Computed values

surface reaction RhCl(CO)2* + H* → Rh(CO)2* + HCl* on an Al/Rh-terminated RhAl(110) slab precovered with 11.9 H adatoms per nm², surface cell area 1.01 nm²; harmonic transition-state theory on r2SCAN+rVV10//rev-vdW-DF2 (remark: the same calculation in rev-vdW-DF2 missed its lab check on clean surfaces' barriers; may be too fast, as any rise to the separated fragments isn't counted); base-10 logarithm of the per-site forward rate constant in s⁻¹ at 200 °C and unit coverages -0.6; base-10 logarithm of the per-site forward rate constant in s⁻¹ at 300 °C and unit coverages 1.9; base-10 logarithm of the per-site forward rate constant in s⁻¹ at 400 °C and unit coverages 3.7
wurtzite AlN [P63mc], B on Al's site next to interstitial N, charge +3, Cs symmetry, local vibrational mode: the 4th highest of 5; r2SCAN (remark: the structure may be metastable in r2SCAN); mode kinetic energy fraction on the defect B 0.37; fraction of the mode's kinetic energy on one N atom 1.35 Å from the defect N atom 0.19; KE(N)/KE(mode) for N at 1.45 Å from defect B (higher ratio of 2 such atoms) 0.12; fraction of the mode's kinetic energy on an N atom 1.45 Å from the defect's B (smaller fraction of 2 such atoms) 0.12; mode kinetic energy fraction on the defect N 0.10; fraction of the mode's kinetic energy on one N atom 1.30 Å from the defect N atom 0.04
*SiHBr3 → *SiHBr2 + *Br on Mo5Si3(110) (Si-terminated); optB88-vdW//rev-vdW-DF2 (remark: not checked against measurements); ΔrE for separately adsorbed species -2.13 eV
wet-etch step in which HF in water breaks the Si-Ge bond of the SiGe cluster model Si(GeH3)(OH)2-GeH3, no further explicit waters, etchant at 1 mol/L, an alternative to the lowest path found, dissociative path; PBE0-D3(BJ)/SMD//B3LYP-D4 (remark: this method missed its lab check; ωB97M-V's barriers for Ge and SiGe are far above those from measured etch rates); activation free energy at 25 °C (largest rise from the reactants or any earlier minimum) 162.4 kJ mol⁻¹
adsorbed H atom on the Al-terminated Al3Ti(110) surface precovered with 8.6 CH3/nm², surface cell area 1.4 nm²; r2SCAN+rVV10//rev-vdW-DF2 (remark: the same calculation in rev-vdW-DF2 missed its lab check on clean surfaces; the surface itself rearranges; the layer rearranges into a lower form than its reference; the layer is metastable); ΔE_form, H2(g) reference -0.37 eV; change in E_ads with respect to the pristine surface (positive = less strongly bound) -0.19 eV
wurtzite OZn [No. 186], copper substituting for zinc complexed with aluminum substituting for zinc, defect charge +1, Cs point symmetry; RPBE at r2SCAN's lattice; ⟨d(Al–O)⟩ over 4 O neighbors of the defect Al 1.789 Å
rock salt ZnO with Ge on 4.17% of the cation sites and compensating vacancies on 4.17% of the cation sites, stress-free, one quasi-random Zn44Ge2O48 cell; r2SCAN (remark: the same calculation in HSE06 missed its lab check); calculated energy band gap (counting any defect levels) 1.64 eV
zinc-blende GaAs [F-43m], O on As's site next to Se on As's site, charge +1, spin 1/2, about Cs symmetry, nucleus: As with 4 Ga at 2.45 to 2.47 Å, 10.24 Å from the atom with the most spin; r2SCAN on HSE06 geometries (remark: this charge is never the stable one); spin density integrated over the atom's Voronoi cell 0.005 electrons
wurtzite-structure GaN containing 8.33 at.% beryllium and 8.33 at.% silicon relative to total cations, zero pressure, one Ga40Be4Si4N48 SQS; r2SCAN+rVV10; average bond distance of Be to its bonded neighbors 1.802 Å
diamond-cubic Ge [No. 227], oxygen in an interstitial position complexed with substitutional carbon, at the measured lattice, charge 0, Cs symmetry, local vibrational mode: the 3rd highest of 5; r2SCAN; mode kinetic energy fraction on the defect C 0.92; kinetic energy fraction of the mode localized on a Ge neighbor at 1.76 Å from the defect O 0.04; tilt of the defect C atom's oscillation direction away from ⟨100⟩ 8 deg
hafnium-doped, cation-deficient ZnO, hexagonal BN-like polymorph with planarity enforced, 2.08% dopant and 2.08% compensating vacancies on cation sites, zero pressure, one Zn46HfO48 SQS; r2SCAN (remark: not checked against measurements); unit-cell edge length a 3.413 Å; cell parameter c 4.519 Å
ordered Mg0.5Zn0.5Se [No. 115], bismuth substituting for zinc, chemically ordered alloy; DD-RSH-CAM; full width at half maximum of the emission band at 300 K for hole capture at charge 0 0.50 eV
monoclinic HfO2(010) between Mo(110) electrodes with 5.6 more O per nm², O atom (bonded to 2 Hf at 2.00 to 2.07 Å and 1 Mo at 2.20 Å; 2.8 Å from the defect's centre; 2.0 Å into the monoclinic HfO2(010) from the electrode's outer plane) at Si on Mo's site (0.4 Å into the electrode from the electrode's outer plane) in a stack; PBEsol ΔSCF on r2SCAN geometries (remark: atoms' shifts narrowly missed their lab check; one small model of the interface; includes a wider rearrangement of the stack; the shift's zero is unsure by a few tenths of an eV); O 1s CLS vs. the average BE 3–5.5 Å from the metal in defect-free m-HfO2(010) -0.82 eV; initial-state binding-energy shift ΔE_init of O 1s w.r.t. the site average in pristine m-HfO2(010) at a distance of 3 to 5.5 Å from the metal -0.25 eV; core-hole screening contribution to the O 1s BE shift, referenced to the average over sites 3–5.5 Å from the metal in defect-free m-HfO2(010) -0.57 eV
extra Fe atom in organosilicate low-k glass (SiCOH) with one methyl group bonded to each Si, charge state 0, averaged over the lowest-energy site in each cell; r2SCAN (remark: not checked against measurements; the glass is a bond-switching model); solution energy relative to bulk Fe 3.28 eV; solution energy with a gas-phase Fe atom as reference -1.34 eV
cubic InP [No. 216], phosphorus-on-indium antisite defect complexed with nitrogen substituting for phosphorus, charge +1, spin 1/2, about C3v symmetry, nucleus: In with 1 N at 2.21 Å and 3 P at 2.56 to 2.58 Å, 2.21 Å from the atom with the most spin, mean of 3 alike; HSE06 (remark: this charge is never the stable one; the isotropic part lacks core polarization); isotropic part of the ¹¹⁵In hyperfine interaction -165 MHz; axial hyperfine parameter b for indium-115 (with A∥ = a + 2b) -4.22 MHz
hydroxylated α-Al2O3(0001) surface with 15.3 bridging OH groups per nm², surface O atom (bonded to H and 2 Al, and to Al of the adsorbate; donating 2 H bonds to O; 0.1 Å below the adsorbate-free surface's top heavy atom) beside the adsorbed product of the step O-AlMe(OiPr)* + O3 → O-AlMe(OCMe2-OOOH)* (earlier: AlMe2(OiPr) monomer binds at O-H and loses Me as CH4), surface coverage 0.73 nm⁻²; PBEsol ΔSCF on r2SCAN+rVV10 geometries (remark: its lab check passed, but had no case like this; the product may have lower forms); O 1s core-level binding energy (CLBE, from the surface's pre-adsorption vacuum level, aligned to one measured peak) 535.88 eV; ΔBE(O 1s) vs. the substrate peak 1.54 eV
substitutional Cr–V_Ni pair diffusion along the Σ3 (111)[1-10] symmetric tilt grain boundary in CsCl-type NiAl; r2SCAN (remark: not checked against measurements); energy change on moving the defect from bulk NiAl to the boundary (negative if energetically favourable) -0.52 eV
gaseous P(tBu), name: (tert-butyl)phosphorus; binary-encounter-Bethe (BEB) theory on G0W0 levels//ωB97X-D3(BJ) (remark: not checked against measurements); total electron ionization cross section at 70 eV 15.7 Å²; total electron ionization cross section at 100 eV 14.9 Å²; total electron ionization cross section at 200 eV 11.5 Å²; total electron ionization cross section at 500 eV 6.56 Å²; total electron ionization cross section at 1000 eV 3.93 Å²
non-crystalline Ga-Zn oxide of metal composition Ga:Zn = 5:1, O atom (bonded to 3 Ga; 3.67 Å from the defect) at interstitial H (charge -1; as a hydroxyl; nearest metals Ga at 2.5 Å, Ga at 2.5 Å, Ga at 2.5 Å, Zn at 2.6 Å and Ga at 3.2 Å); r2SCAN (remark: such values missed their lab check; a learned potential made the glass; metals trap two of the electrons); ¹⁷O quadrupole coupling constant (C_Q) 4.75 MHz; asymmetry ηQ of the quadrupole coupling tensor 0.55
non-crystalline In-Zn oxide of metal composition In:Zn = 1:3, O atom (bonded to 1 In and 3 Zn; 3.57 Å from the defect) at interstitial H (charge -1; as a hydroxyl; nearest metals Zn at 2.4 Å, Zn at 2.9 Å, In at 2.9 Å, Zn at 2.9 Å and In at 3.0 Å); r2SCAN (remark: not checked against measurements; a learned potential made the glass; it may ionize in a larger cell; metals trap two of the electrons, and in HSE06 such forms are almost never as stable as charge +1; includes a lasting rearrangement of the glass; without the cell's charged background, about 0.2 eV higher per unit of positive charge; with the core hole its sign may differ); O 1s BE shift (initial state only) vs. mean O BE of the defect-free film -0.09 eV; initial-state chemical shift of the O 1s XPS binding energy from the same atom's defect-free value 0.15 eV
O2Si, Si recoil, α-quartz structure, PKA coordinated by 4 O, 180-atom supercell, T = 0 K, recoil direction ~3° from [11-20] and 56° from the direction to a bonded neighbor, impact parameter 0.3 Å to the Si atom 4.9 Å ahead, single trajectory at a PKA energy of 42.8 eV; r2SCAN molecular dynamics; final number of oxygen vacancies (V_O) 0.00; final number of silicon vacancies (V_Si) 1; total number of atoms left in interstitial, off-lattice or antisite positions 6; number of atoms relocated to another lattice site of their own species 0.00; final PKA displacement 3.8 Å
near-interface Si dangling bond (back bonds: 2 Si, 1 O) in Al2O3 on Si(001), 0.6 Å into the Si from interface 2, the lower (001) face of Si against Al2O3, total charge 0, reaction: Si• + HF → Si-F + H; RPBE (remark: one path at one site in one model; the released atom ends up bonded, not free; an end point may not be fully relaxed; more than one step, with one saddle converged; not checked against measurements); transition-state energy relative to the isolated neutral dangling bond and gas-phase HF 1.22 eV
bare monoclinic ZrO2(-111), Sn atom (bonded to 4 N, and to 2 O of the surface) of intact adsorbed Sn(NMe2)4, coverage 0.75 per nm²; HSE06 ΔSCF on r2SCAN+rVV10 geometries (remark: its lab check passed, but had no case like this; its calibration, in a metal, may not carry over); Sn 3d5/2 core-level binding energy (CLBE, from the surface's pre-adsorption vacuum level, aligned to one measured peak) 491.02 eV
β-Si3N4(0001) surface terminated with 6.0 NH2 and 6.0 NH per nm², band of the Si-N stretch of NH2 bonded to Si (one mode per cell) at the reacting site after the step N-Hf(NH2)(NMe2)2* + NH3 → N-Hf(NH2)2(NMe2)* + HNMe2 (earlier: Hf(NMe2)4 binds at N-H and loses NMe2 as HNMe2, then NH3 replaces the grafted group's NMe2 with NH2, releasing HNMe2), cell area 1.5 nm²; PBEsol (remark: another conformer than in r2SCAN+rVV10; the product may have lower forms); mean length of the bonds involved in the stretch 1.714 Å